Calculated properties

The reaction O-H* + WF6 → O-WF5* + HF (first ligand exchange) on β-Si3N4(0001) with 6.0 OH and 6.0 NH per nm² (1.50 nm² cell) was studied in transition-state theory on rev-vdW-DF2//r²SCAN+rVV10 (remark: r2SCAN+rVV10 missed its lab check on barriers; a lower path may exist), where its log10 of the barrier-crossing rate in s⁻¹ per vacant site from the gas phase at 100 °C and 1 Torr equals -8.2, its log10 of the barrier-crossing rate in s⁻¹ per vacant site from the gas phase at 200 °C and 1 Torr equals -6.3, its log10 of the barrier-crossing rate in s⁻¹ per vacant site from the gas phase at 300 °C and 1 Torr equals -5.1 and its log10 of the barrier-crossing rate in s⁻¹ per vacant site from the gas phase at 400 °C and 1 Torr equals -4.2.
The reaction B-O-H* + SiCl4 → B-O-SiCl3* + HCl (next cycle's ligand exchange; following O-H* + BCl3 → O-BCl2* + HCl and then O-BCl2* + H2O → O-BCl(OH)* + HCl and then O-BCl(OH)* + H2O → O-B(OH)2* + HCl; the grafted B is bonded to one O of the surface) on α-cristobalite SiO2(101) with 4.9 single silanols per nm² (1.63 nm² cell) was studied in transition-state theory on r²SCAN+rVV10 (remark: this method missed its lab check on barriers), where its log10 of the barrier-crossing rate in s⁻¹ per vacant site from the gas phase at 100 °C and 1 Torr equals -7.9, its log10 of the barrier-crossing rate in s⁻¹ per vacant site from the gas phase at 200 °C and 1 Torr equals -6.0, its log10 of the barrier-crossing rate in s⁻¹ per vacant site from the gas phase at 300 °C and 1 Torr equals -4.8, its log10 of the barrier-crossing rate in s⁻¹ per vacant site from the gas phase at 400 °C and 1 Torr equals -3.9, its log10 k for the surface reaction of the adsorbed reactant (k in s⁻¹, 100 °C) equals -2.4 and its log10 k for the surface reaction of the adsorbed reactant (k in s⁻¹, 200 °C) equals 0.5.